1. amorphous phase of In-Ga-Zn-O with 1:2:1 cation stoichiometry, O atom (bonded to 3 In and 1 Ga; 3.02 Å from the defect) at an O vacancy (charge 0; the missing O was bonded to 1 In, 2 Ga and 1 Zn; nearest metals In at 1.4 Å, Ga at 1.8 Å, Zn at 2.5 Å, Ga at 2.5 Å and Ga at 3.5 Å): HSE06 on r2SCAN geometries (remark: such values missed their lab check; a learned potential made the glass; the sign means little, as η is near 1) ¹⁷O quadrupole coupling constant (C_Q) -2.25 MHz
2. amorphous In-Ga-O with In:Ga = 1:2, O atom (bonded to 3 In and 1 Ga at 1.97 to 2.41 Å), melt-quench model no. 1, without defects: r2SCAN with semicore states (remark: such values missed their lab check; a learned potential made the glass) ¹⁷O quadrupole coupling constant (C_Q) 1.30 MHz
3. amorphous phase of In-Ga-Zn-O with 2:1:3 cation stoichiometry, O atom (bonded to 3 In and 1 Zn at 2.06 to 2.43 Å), melt-quench model no. 1, without defects: DFT (r2SCAN) (remark: such values missed their lab check; a learned potential made the glass) ¹⁷O quadrupole coupling constant (C_Q) 5.20 MHz, quadrupole asymmetry parameter η 0.36
4. amorphous In-Ga-Zn oxide (In:Ga:Zn = 1:3:6), O atom (bonded to 2 Ga and 2 Zn; 2.66 Å from the defect) at an O vacancy holding one H (charge -1; as H on metal; the missing O was bonded to 1 In, 1 Ga and 2 Zn; nearest metals Ga at 1.9 Å, Zn at 2.0 Å, Zn at 2.3 Å, In at 2.9 Å and Zn at 3.5 Å): LAK on r2SCAN geometries (remark: such values missed their lab check; a learned potential made the glass; it may ionize in a larger cell; metals trap two of the electrons, and in HSE06 such forms are almost never as stable as charge +1) ¹⁷O quadrupole coupling constant (C_Q) -2.82 MHz
5. amorphous Ga2O3 (a-Ga2O3), O atom (bonded to 3 Ga; 3.67 Å from the defect) at an O vacancy (charge +2; the missing O was bonded to 3 Ga; nearest metals Ga at 2.4 Å, Ga at 2.4 Å, Ga at 3.0 Å, Ga at 3.2 Å and Ga at 3.5 Å): HSE06 on r2SCAN geometries (remark: such values missed their lab check; a learned potential made the glass; includes a lasting rearrangement of the glass) ¹⁷O quadrupole coupling constant (C_Q) 5.67 MHz
6. amorphous phase of In-Ga-Zn-O with 2:1:2 cation stoichiometry, O atom (bonded to 2 In, 1 Ga and 1 Zn at 1.90 to 2.37 Å), melt-quench model no. 4, without defects: r2SCAN with semicore states (remark: such values missed their lab check; a learned potential made the glass) ¹⁷O quadrupole coupling constant (C_Q) -2.76 MHz
7. low-density a-InGaZnO4 (ρ = 4.75 g/cm³), O atom (bonded to 3 In; 3.45 Å from the defect) at an O vacancy holding one H (charge -1; as H on metal; the missing O was bonded to 2 In, 1 Ga and 1 Zn; nearest metals Ga at 1.7 Å, Zn at 2.6 Å, In at 2.6 Å, In at 3.0 Å and Zn at 3.4 Å): HSE06 on r2SCAN geometries (remark: such values missed their lab check; a learned potential made the glass; it may ionize in a larger cell; metals trap two of the electrons, and in HSE06 such forms are almost never as stable as charge +1; includes a lasting rearrangement of the glass) ¹⁷O quadrupole coupling constant (C_Q) 5.60 MHz
8. amorphous In-Ga-Zn oxide (In:Ga:Zn = 4:2:3), O atom (neighbours Ga at 1.81 Å (which has 4 O), Zn at 2.03 Å (4 O), In at 2.04 Å (6 O); 2.33 Å from the defect) at interstitial H (charge -1; as H on metal; nearest metals Zn at 1.6 Å, Zn at 2.0 Å, Ga at 2.5 Å, In at 3.2 Å and In at 3.2 Å): DFT (r2SCAN) (remark: such values missed their lab check; a learned potential made the glass; usually not the lowest form at this charge) ¹⁷O quadrupole coupling constant (C_Q) -3.59 MHz, quadrupole asymmetry parameter η 0.81
9. amorphous In-Zn-O with In:Zn = 1:5, O atom (bonded to 3 Zn; 3.47 Å from the defect) at an O vacancy (charge 0; the missing O was bonded to 1 In and 3 Zn; nearest metals Zn at 1.7 Å, Zn at 1.8 Å, Zn at 2.1 Å, In at 2.2 Å and Zn at 2.9 Å): DFT (r2SCAN) (remark: such values missed their lab check; a learned potential made the glass; it may ionize in a larger cell) ¹⁷O quadrupole coupling constant (C_Q) 4.14 MHz, quadrupole asymmetry parameter η 0.53
10. amorphous In-Ga-O with In:Ga = 1:1, O atom (bonded to 1 In and 2 Ga; 2.70 Å from the defect) at interstitial H (charge -1; as H on metal; nearest metals Ga at 1.8 Å, In at 2.0 Å, In at 2.7 Å, In at 3.1 Å and In at 3.4 Å): LAK on r2SCAN geometries (remark: such values missed their lab check; a learned potential made the glass; usually not the lowest form at this charge; includes a lasting rearrangement of the glass) ¹⁷O quadrupole coupling constant (C_Q) 4.99 MHz
11. amorphous Ga-Zn oxide (Ga:Zn = 5:1), O atom (bonded to 2 Ga and 1 Zn; 2.06 Å from the defect) at an O vacancy holding two H (charge +2; as one H on metal and a hydroxyl; the missing O was bonded to 3 Ga; nearest metals Ga at 1.8 Å, Ga at 1.9 Å, Ga at 2.2 Å, Ga at 3.4 Å and Ga at 3.7 Å): HSE06 on r2SCAN geometries (remark: such values missed their lab check; a learned potential made the glass) ¹⁷O quadrupole coupling constant (C_Q) -3.90 MHz
12. amorphous In-Ga-Zn oxide (In:Ga:Zn = 1:4:1), O atom (bonded to 1 In and 3 Ga; 3.99 Å from the defect) at an O vacancy holding one H (charge +1; as H on metal; the missing O was bonded to 3 Ga; nearest metals Ga at 1.8 Å, Ga at 2.0 Å, Ga at 2.1 Å, Ga at 2.8 Å and Ga at 3.4 Å): DFT (r2SCAN) (remark: such values missed their lab check; a learned potential made the glass) ¹⁷O quadrupole coupling constant (C_Q) 2.74 MHz, quadrupole asymmetry parameter η 0.72
13. amorphous In-Ga-O with In:Ga = 2:1, O atom (bonded to 3 In and 1 Ga; 2.99 Å from the defect) at an O vacancy (charge 0; the missing O was bonded to 4 In; nearest metals In at 1.9 Å, In at 2.1 Å, In at 2.2 Å, In at 2.6 Å and In at 3.6 Å): DFT (r2SCAN) (remark: such values missed their lab check; a learned potential made the glass; it may ionize in a larger cell) ¹⁷O quadrupole coupling constant (C_Q) 2.00 MHz, quadrupole asymmetry parameter η 0.44
14. amorphous phase of In-Ga-Zn-O with 2:1:1 cation stoichiometry, O atom (bonded to 2 In and 2 Zn at 2.02 to 2.15 Å), melt-quench model no. 5, without defects: r2SCAN with semicore states (remark: such values missed their lab check; a learned potential made the glass) ¹⁷O quadrupole coupling constant (C_Q) 1.62 MHz
15. amorphous phase of In-Ga-Zn-O with 5:1:6 cation stoichiometry, O atom (bonded to 1 In and 3 Zn; 3.86 Å from the defect) at interstitial H (charge +1; as a hydroxyl; nearest metals In at 2.5 Å, In at 2.7 Å, In at 2.7 Å, Zn at 2.8 Å and Zn at 3.0 Å): LAK on r2SCAN geometries (remark: such values missed their lab check; a learned potential made the glass) ¹⁷O quadrupole coupling constant (C_Q) 2.79 MHz
16. amorphous In2O3 (a-In2O3), O atom (bonded to 3 In; to 4 In without the defect; 3.31 Å from the defect) at an O vacancy holding one H (charge +1; as H on metal; the missing O was bonded to 4 In; nearest metals In at 2.0 Å, In at 2.5 Å, In at 2.6 Å, In at 3.0 Å and In at 3.7 Å): DFT (r2SCAN) (remark: such values missed their lab check; a learned potential made the glass) ¹⁷O quadrupole coupling constant (C_Q) 3.57 MHz, quadrupole asymmetry parameter η 0.25
17. amorphous Ga-Zn-O with Ga:Zn = 1:5, O atom (bonded to 4 Zn; 2.81 Å from the defect) at an O vacancy holding two H (charge +2; as one H on metal and a hydroxyl; the missing O was bonded to 4 Zn; nearest metals Zn at 2.1 Å, Zn at 2.2 Å, Zn at 2.3 Å, Zn at 2.8 Å and Zn at 3.7 Å): LAK on r2SCAN geometries (remark: such values missed their lab check; a learned potential made the glass) ¹⁷O quadrupole coupling constant (C_Q) 2.65 MHz
18. amorphous In-Ga-O with In:Ga = 3:1, O atom (bonded to 4 In; 3.16 Å from the defect) at an O vacancy holding one H (charge +1; as H on metal; the missing O was bonded to 2 In and 1 Ga; nearest metals Ga at 1.8 Å, In at 2.6 Å, In at 2.6 Å, Ga at 2.9 Å and In at 3.6 Å): DFT (r2SCAN) (remark: such values missed their lab check; a learned potential made the glass) ¹⁷O quadrupole coupling constant (C_Q) -3.91 MHz, quadrupole asymmetry parameter η 0.51
19. amorphous In-Ga-Zn oxide (In:Ga:Zn = 5:1:3), O atom (bonded to 3 In and 1 Zn at 2.01 to 2.32 Å), defect-free, quenched sample 2: LAK on r2SCAN geometries (remark: such values missed their lab check; a learned potential made the glass) ¹⁷O quadrupole coupling constant (C_Q) -1.18 MHz
20. amorphous In-Zn-O with In:Zn = 1:1, O atom (bonded to 2 In and 2 Zn; 3.18 Å from the defect) at interstitial H (charge +1; as a hydroxyl; nearest metals Zn at 2.3 Å, Zn at 2.5 Å, In at 2.6 Å, Zn at 2.9 Å and In at 2.9 Å): DFT (r2SCAN) (remark: such values missed their lab check; a learned potential made the glass) ¹⁷O quadrupole coupling constant (C_Q) -2.01 MHz, quadrupole asymmetry parameter η 0.78
21. amorphous phase of In-Ga-Zn-O with 2:2:1 cation stoichiometry, O atom (bonded to 2 In and 2 Ga at 1.86 to 2.23 Å), melt-quench model no. 7, without defects: HSE06 on r2SCAN geometries (remark: such values missed their lab check; a learned potential made the glass) ¹⁷O quadrupole coupling constant (C_Q) -2.43 MHz
22. amorphous In-Ga-Zn oxide (In:Ga:Zn = 4:1:1), O atom (bonded to 2 In, 1 Ga and 1 Zn; 3.58 Å from the defect) at interstitial H (charge +1; as a hydroxyl; nearest metals In at 2.4 Å, In at 2.8 Å, In at 2.8 Å, In at 2.9 Å and Ga at 3.0 Å): HSE06 on r2SCAN geometries (remark: such values missed their lab check; a learned potential made the glass) ¹⁷O quadrupole coupling constant (C_Q) -2.52 MHz
23. amorphous In-Zn-O with In:Zn = 1:3, O atom (bonded to 2 In and 2 Zn; 3.69 Å from the defect) at interstitial H (charge -1; as a hydroxyl; nearest metals Zn at 2.4 Å, Zn at 2.5 Å, Zn at 2.6 Å, Zn at 2.6 Å and Zn at 2.7 Å): HSE06 on r2SCAN geometries (remark: such values missed their lab check; a learned potential made the glass; it may ionize in a larger cell; metals trap two of the electrons, and in HSE06 such forms are almost never as stable as charge +1; the sign means little, as η is near 1) ¹⁷O quadrupole coupling constant (C_Q) -1.75 MHz
24. amorphous In-Ga-Zn oxide (In:Ga:Zn = 10:1:1), O atom (bonded to 4 In; 2.90 Å from the defect) at interstitial H (charge -1; as a hydroxyl; nearest metals In at 2.5 Å, In at 2.8 Å, In at 2.8 Å, Ga at 2.8 Å and Zn at 2.9 Å): HSE06 on r2SCAN geometries (remark: such values missed their lab check; a learned potential made the glass; it may ionize in a larger cell; metals trap two of the electrons, and in HSE06 such forms are almost never as stable as charge +1; includes a lasting rearrangement of the glass) ¹⁷O quadrupole coupling constant (C_Q) -2.84 MHz